When the (10-11) hcp rhodium metal surface (10.4 Å film) is calculated with DFT (LDA), the work function is 5.47 eV. Experiment gives Rh (fcc, Fm-3m) a work function of 4.98 eV (298 K).
When the (010) surface of TiSi (space group Cmmm) (10.5 Å film) is calculated with DFT (LDA), the work function is 3.93 eV.
We ran DFT-PBE on the (001) CoAl6 surface (space group C2/m) (19.0 Å film) and found that its work function is 4.01 eV.
When the (11-20) surface of ZnAl3C3 (space group R3m) (5.1 Å film) is calculated with DFT-PBEsol, the work function is 4.24 eV.